Calculated properties

formula & symmetry & case & theory & mean isomer shift δ with respect to metallic ruthenium [mm/s] \\
\hline
rhombohedral Fe₄Ru₈GaSi₃ & R-3m & Mössbauer signal from 99Ru nuclei & r2SCAN & -0.40 \\
orthorhombic Hf₄FeRu₃ & Pmmm & Mössbauer signal from 99Ru nuclei & r2SCAN & -0.05 \\
tetragonal TaV₄Ru₅ & P4/mmm & Mössbauer signal from 99Ru nuclei & r2SCAN & 0.08 \\
orthorhombic Ru₅CuAl₆ & Immm & Mössbauer signal from 99Ru nuclei & r2SCAN & -0.43 \\
orthorhombic BaLa₃Ru & Amm2 & Mössbauer signal from 99Ru nuclei & r2SCAN & 0.30 \\
Ta2VRu3 & Cmmm & 99Ru Mössbauer spectrum & r2SCAN & 0.03 \\
orthorhombic TiRuPt & Amm2 & Mössbauer signal from 99Ru nuclei & r2SCAN & -0.14 \\
NbRuTe4 & Pmn21 & 99Ru Mössbauer spectrum & r²SCAN+rVV10 & -0.50 \\